compound	symmetry	functional	remark	net magnetic moment [μB/atom]
BiLi2O6Sb	Pnn2, #34	r2SCAN	-	0.00
Ba2CoSi	R3m	r2SCAN	-	0.00
Cd4Al6Te13	I-43m	r2SCAN+rVV10	-	0.00
potassium silver lead iodide K5AgPb3I12	Pm, #6	r2SCAN	-	0.00
bismuth magnesium cadmium bromide Bi2MgCd2Br12	P-31m, #162	r2SCAN	-	0.00
LaNO4	Amm2, #38	r2SCAN	-	0.00
gallium chromium oxide Ga3CrO6	P21/m, #11	r2SCAN+U	the magnetic order is undecided	0.30
Zn3AsTe2	Cc	r2SCAN	-	0.00
zinc indium titanium nitride ZnIn2TiN4	Pmn21, #31	HSE06	-	0.00
Al4P6S18	C2, #5	r2SCAN+rVV10	-	0.00
SbAs2I9	P3	r2SCAN+rVV10	-	0.00
Br2ClTl	Pnna, #52	r2SCAN+rVV10	-	0.00
lutetium bismuth sulfide LuBiS3	P213, #198	r2SCAN+rVV10	-	0.00
silver platinum selenide AgPt2Se4	P2/m, #10	r2SCAN	-	0.00
intermetallic La2Ni3	Cmcm, #63	r2SCAN	the magnetic order is undecided	0.00
Hg24Mg7MoNSe31	R3m, #160	r2SCAN+rVV10	the magnetic order is undecided	0.00
Y3Rh4	R-3	r2SCAN	-	0.00
tungsten molybdenum oxide WMoO6	P-1, #2	r2SCAN+rVV10	-	0.00
palladium copper aluminum arsenide PdCu5AlAs2	R3m, #160	r2SCAN	-	0.00
Na5SbSe8W	I-4m2, #119	r2SCAN+rVV10	-	0.00
BaFMgO4P	P21/c, #14	r2SCAN	-	0.00
lithium aluminum vanadium oxide Li2Al2VO5	P2/c, #13	r2SCAN+U	-	0.00
lanthanum yttrium ruthenium silicide LaYRu4Si4	Cmmm, #65	r2SCAN	-	0.00
Ge9Si4Sn2	C2221, #20	r2SCAN+rVV10	-	0.00
Li3NbO4	I-42m	HSE06	-	0.00
lanthanum zinc oxide La10Zn6O21	Fmm2, #42	r2SCAN+U	-	0.00
palladium zirconium telluride PdZrTe2	P3m1, #156	r2SCAN	-	0.00
RbBa2TaNb2O10	Cmcm	r2SCAN	-	0.00
magnesium zinc tantalum nitride MgZnTaN3	Cc, #9	HSE06	-	0.00
Ag2CdGeS4	Pmn21, #31	r2SCANh	-	0.00
B4BeN4O	R3m, #160	HSEsol	-	0.00
zirconium lead carbide Zr8Pb5C6	P2/m, #10	r2SCAN	-	0.00